A Ga atom (bonded to 4 O at 1.78 to 1.92 Å) in a-InGaZnO<sub>4</sub> obtained at a quenching rate of 270 K ps⁻¹ (defect-free, quenched sample 1) was studied in HSE06 on r2SCAN geometries (remark: such values missed their lab check; a learned potential made the glass; the sign means little, as η is near 1), where its C_Q (e²qQ/h) of ⁷¹Ga equals -19.2 MHz.